DFT results

- InGaZnO4 (amorphous, low density, 4.75 g/cm³), Ga atom (neighbours O at 1.79, 1.83 and 1.85 Å; nearest metal Ga at 2.90 Å; 1.86 Å from the defect) at an O vacancy (charge +1; the missing O was bonded to 2 Ga and 1 Zn; nearest metals Ga at 1.7 Å, Ga at 1.9 Å, Zn at 2.3 Å, Ga at 3.6 Å and In at 3.8 Å): DFT (r2SCAN) (remark: a learned potential made the glass; this form is never the stable one in HSE06) Ns↑ − Ns↓ in the atom's PAW sphere 0.034 electrons, spin-up minus spin-down p occupancy of the atom's PAW sphere 0.054 electrons, d spin density integrated over the atom's PAW sphere 0.014 electrons